First-principles data

## bixbyite indium(III) oxide, (V(In)–W(In)) defect complex, charge +1, spin 1/2, on the In site with 6 O at a mean 2.18 Å and the In site with 6 O at a mean 2.19 Å, about C1 symmetry, nucleus: In with 6 O at 2.10 to 2.27 Å, 2.22 Å from the atom with the most spin
r²SCAN on HSE06 geometries results
remark: this charge is never the stable one; the isotropic part lacks core polarization
isotropic part of the ¹¹⁵In hyperfine interaction: -80.3 MHz
axial component of the ¹¹⁵In hyperfine tensor, (A∥ − a_iso)/2: -2.74 MHz